Computed values

gaseous SnCl2(OMe), name: dichloro(methoxo)tin by binary-encounter-Bethe (BEB) theory on Hartree-Fock orbitals with an ωB97M-V threshold (remark: not checked against measurements) => rate coefficient for ionization by electron impact (Maxwell–Boltzmann distribution, k_BT_e = 2 eV) 2.4e-16 m³/s, rate coefficient for ionization by electron impact (Maxwell–Boltzmann distribution, k_BT_e = 3 eV) 2.2e-15 m³/s, rate coefficient for ionization by electron impact (Maxwell–Boltzmann distribution, k_BT_e = 5 eV) 1.6e-14 m³/s, rate coefficient for ionization by electron impact (Maxwell–Boltzmann distribution, k_BT_e = 10 eV) 9e-14 m³/s
gaseous SiH2(OMe)2, name: dimethoxysilane by binary-encounter-Bethe (BEB) theory on Hartree-Fock orbitals with an ωB97M-V threshold (remark: not checked against measurements) => rate coefficient for ionization by electron impact (Maxwell–Boltzmann distribution, k_BT_e = 2 eV) 1.3e-16 m³/s, rate coefficient for ionization by electron impact (Maxwell–Boltzmann distribution, k_BT_e = 3 eV) 1.4e-15 m³/s, rate coefficient for ionization by electron impact (Maxwell–Boltzmann distribution, k_BT_e = 5 eV) 1.1e-14 m³/s, rate coefficient for ionization by electron impact (Maxwell–Boltzmann distribution, k_BT_e = 10 eV) 6.8e-14 m³/s
gaseous FeBr2(CO)2, name: dibromodicarbonyliron by binary-encounter-Bethe (BEB) theory on Hartree-Fock orbitals with an ωB97M-V threshold (remark: not checked against measurements; Hartree-Fock's electronic state may differ from DFT's) => rate coefficient for ionization by electron impact (Maxwell–Boltzmann distribution, k_BT_e = 2 eV) 4.8e-16 m³/s, rate coefficient for ionization by electron impact (Maxwell–Boltzmann distribution, k_BT_e = 3 eV) 3.8e-15 m³/s, rate coefficient for ionization by electron impact (Maxwell–Boltzmann distribution, k_BT_e = 5 eV) 2.3e-14 m³/s, rate coefficient for ionization by electron impact (Maxwell–Boltzmann distribution, k_BT_e = 10 eV) 1.1e-13 m³/s
gaseous dmp, name: 3-dimethylaminopropyl radical by binary-encounter-Bethe (BEB) theory on Hartree-Fock orbitals with an ωB97M-V threshold (remark: not checked against measurements) => rate coefficient for ionization by electron impact (Maxwell–Boltzmann distribution, k_BT_e = 2 eV) 4.1e-16 m³/s, rate coefficient for ionization by electron impact (Maxwell–Boltzmann distribution, k_BT_e = 3 eV) 2.9e-15 m³/s, rate coefficient for ionization by electron impact (Maxwell–Boltzmann distribution, k_BT_e = 5 eV) 1.9e-14 m³/s, rate coefficient for ionization by electron impact (Maxwell–Boltzmann distribution, k_BT_e = 10 eV) 1e-13 m³/s
gaseous Co(tmeda), name: (tetramethylethylenediamine)cobalt by binary-encounter-Bethe (BEB) theory on Hartree-Fock orbitals with an ωB97M-V threshold (remark: not checked against measurements; its ionization threshold is unsure; Hartree-Fock's electronic state may differ from DFT's; a ground state's spin is unsure) => rate coefficient for ionization by electron impact (Maxwell–Boltzmann distribution, k_BT_e = 2 eV) 6.6e-15 m³/s, rate coefficient for ionization by electron impact (Maxwell–Boltzmann distribution, k_BT_e = 3 eV) 2e-14 m³/s, rate coefficient for ionization by electron impact (Maxwell–Boltzmann distribution, k_BT_e = 5 eV) 6e-14 m³/s, rate coefficient for ionization by electron impact (Maxwell–Boltzmann distribution, k_BT_e = 10 eV) 2.1e-13 m³/s
gaseous AlO2, name: aluminium dioxide by binary-encounter-Bethe (BEB) theory on Hartree-Fock orbitals with an ωB97M-V threshold (remark: not checked against measurements) => rate coefficient for ionization by electron impact (Maxwell–Boltzmann distribution, k_BT_e = 2 eV) 1.1e-16 m³/s, rate coefficient for ionization by electron impact (Maxwell–Boltzmann distribution, k_BT_e = 3 eV) 9.5e-16 m³/s, rate coefficient for ionization by electron impact (Maxwell–Boltzmann distribution, k_BT_e = 5 eV) 6.6e-15 m³/s, rate coefficient for ionization by electron impact (Maxwell–Boltzmann distribution, k_BT_e = 10 eV) 3.6e-14 m³/s
gaseous TiClBr, name: bromochlorotitanium by binary-encounter-Bethe (BEB) theory on Hartree-Fock orbitals with an ωB97M-V threshold (remark: not checked against measurements; Hartree-Fock's electronic state may differ from DFT's) => rate coefficient for ionization by electron impact (Maxwell–Boltzmann distribution, k_BT_e = 2 eV) 3.4e-16 m³/s, rate coefficient for ionization by electron impact (Maxwell–Boltzmann distribution, k_BT_e = 3 eV) 2.8e-15 m³/s, rate coefficient for ionization by electron impact (Maxwell–Boltzmann distribution, k_BT_e = 5 eV) 1.7e-14 m³/s, rate coefficient for ionization by electron impact (Maxwell–Boltzmann distribution, k_BT_e = 10 eV) 8.4e-14 m³/s
gaseous ZrF4(NH3), name: amminetetrafluorozirconium by binary-encounter-Bethe (BEB) theory on Hartree-Fock orbitals with an ωB97M-V threshold (remark: not checked against measurements; Hartree-Fock's electronic state may differ from DFT's) => rate coefficient for ionization by electron impact (Maxwell–Boltzmann distribution, k_BT_e = 2 eV) 2.3e-17 m³/s, rate coefficient for ionization by electron impact (Maxwell–Boltzmann distribution, k_BT_e = 3 eV) 3.8e-16 m³/s, rate coefficient for ionization by electron impact (Maxwell–Boltzmann distribution, k_BT_e = 5 eV) 4.6e-15 m³/s, rate coefficient for ionization by electron impact (Maxwell–Boltzmann distribution, k_BT_e = 10 eV) 3.8e-14 m³/s